DFT results

compound  space group  case  functional  remark  result
w-AlN  -  Ca-O pair (CaAl–ON), charge +1, spin 1/2, about C1 symmetry, nucleus: N with 3 Al at 1.90 to 1.94 Å and 1 Ca at 2.22 Å, with the most spin  HSE06  -  ¹⁴N Fermi contact hyperfine constant 23.3 MHz; ¹⁴N dipolar HFCC A_dip (A∥ = A_iso + 2A_dip) 35.8 MHz; ¹⁴N nuclear quadrupole coupling constant 5.25 MHz; quadrupole asymmetry parameter 0.03; atomic spin population (Voronoi partitioning) 0.756 electrons; site-projected net spin of s character (PAW sphere) 0.018 electrons
hexagonal BN  -  Al-Be pair (AlB–BeB), at the measured lattice, charge +1, spin 1, about C1 symmetry, nucleus: N with 2 B at 1.44 to 1.45 Å and 1 Be at 1.58 Å, 2.73 Å from the atom with the most spin  PBEsol on HSE06 geometries  -  ¹⁴N Fermi contact hyperfine constant 2.25 MHz; ¹⁴N dipolar HFCC A_dip (A∥ = A_iso + 2A_dip) 5.83 MHz; ¹⁴N nuclear quadrupole coupling constant 2.63 MHz; atomic spin population (Voronoi partitioning) 0.246 electrons
wurtzite GaN  P63mc  Cd on Ga's site next to F on N's site, charge 0, spin 1/2, about C1 symmetry, nucleus: N with 4 Ga at 1.93 to 1.95 Å, 1.94 Å from the atom with the most spin, the higher in isotropic coupling's size of 2 such  HSE06  this charge is never the stable one  ¹⁴N Fermi contact hyperfine constant 34.8 MHz; ¹⁴N dipolar HFCC A_dip (A∥ = A_iso + 2A_dip) 3.41 MHz; ¹⁴N nuclear quadrupole coupling constant -0.18 MHz; quadrupole asymmetry parameter 0.88; atomic spin population (Voronoi partitioning) 0.077 electrons; site-projected net spin of s character (PAW sphere) 0.012 electrons
beta-Si3N4  P63/m  interstitial Ag, charge -2, spin 1/2, about Cs symmetry, nucleus: N with 3 Si at 1.69 to 1.83 Å, 1.83 Å from the atom with the most spin, mean of 2 alike  DD-PBE0 on HSE06 geometries  this charge is never the stable one  ¹⁴N Fermi contact hyperfine constant 8.93 MHz; ¹⁴N dipolar HFCC A_dip (A∥ = A_iso + 2A_dip) 1.24 MHz; ¹⁴N nuclear quadrupole coupling constant -2.00 MHz; atomic spin population (Voronoi partitioning) 0.030 electrons
Si2N2O  Cmc21  P on Si's site next to P on Si's site, charge +1, spin 1/2, about C1 symmetry, nucleus: N with 1 P at 1.67 Å and 2 Si at 1.75 Å, 1.67 Å from the atom with the most spin  HSE06  this charge is never the stable one  ¹⁴N Fermi contact hyperfine constant 29.3 MHz; ¹⁴N dipolar HFCC A_dip (A∥ = A_iso + 2A_dip) 3.53 MHz; ¹⁴N nuclear quadrupole coupling constant -2.92 MHz; quadrupole asymmetry parameter 0.62; atomic spin population (Voronoi partitioning) 0.069 electrons; site-projected net spin of s character (PAW sphere) 0.010 electrons